isolated Ru adatom at the B-type step of Ru(0001), triangular microfacet, with every third step-edge site occupied by Co by transition-state theory on PBEsol (remark: the same calculation in r2SCAN+rVV10 missed its lab check on barriers; functionals disagree on its spin; the added element's arrangement is assumed; the prefactor is assumed, and may be tenfold off) => exchange rate per path for step descent at 25 °C 690000 s⁻¹, exchange rate per path for step descent at 100 °C 1.5e+07 s⁻¹, exchange rate per path for step descent at 250 °C 5.3e+08 s⁻¹, exchange rate per path for step descent at 400 °C 3.7e+09 s⁻¹
amorphous In-Ga oxide (In:Ga = 3:1), Ga atom (bonded to 4 O; 3.84 Å from the defect) at an O vacancy holding one H (charge +1; as H on metal; the missing O was bonded to 4 In; nearest metals In at 2.1 Å, In at 2.2 Å, In at 2.3 Å, In at 3.0 Å and Ga at 3.3 Å) by DFT (r2SCAN) (remark: not checked against measurements; a learned potential made the glass; without the cell's charged background, about 0.2 eV higher per unit of positive charge; with the core hole its sign may differ) => initial-state contribution to the Ga 1s binding energy shift from the average over Ga atoms in the defect-free film 0.09 eV, defect-induced initial-state shift in the Ga 1s binding energy of the same atom 0.07 eV